r²SCAN+rVV10 run on Rb6PdH2 (I4/mmm) finished: formation energy = -0.10 eV per atom
r²SCAN+rVV10 run on (100)-oriented CuC2H6SeCl surface (P21/c) finished: ionization energy = 4.25 eV
r²SCAN run on CsTaAs2 (I-42d) finished: density = 5.05 g/cm³, energy above competing phases = 227 meV/atom, cohesive energy = 3.99 eV/atom
r²SCAN+U+rVV10 run on MgCo2O4 (Fd-3m) finished: formation energy = -1.77 eV per atom
r²SCAN+rVV10 run on C29H4 (P-1) finished: shear modulus = 105 GPa, Young's modulus = 253 GPa
HSE06 run on SrSbO3 (R-3) finished: calculated least direct gap = 2.93 eV
r²SCAN+rVV10 run on Sb4TeSe5 (R3m) finished: density = 5.96 g/cm³, energy above competing phases = 16 meV/atom, cohesive energy = 2.97 eV/atom
HSE06 run on Rh6VO4(PO4)5 (Amm2) finished: calculated band gap = 2.43 eV
HSE06 run on CuGeSiAs3 (Cc) finished: magnetic moment = 0.00 μB per atom
r²SCAN run on (211)-oriented BaCu2Zn9 surface (I41/amd) finished: surface energy = 1.10 J/m²
r²SCAN run on Sc3C2S2 (C2/m) finished: formation energy = -1.39 eV per atom
HSE06 run on Sb8Se3S9 (P-1) finished: calculated band gap = 1.68 eV